La₂CdO₄ [#64]; GGA-PBEsol (remark: doubtful); harmonic average of the effective mass of holes over crystal directions 0.778 m_e
PtAu₅ [#189], -2% uniaxial strain along [1-100]; r²SCAN; average lateral strain 0.745 %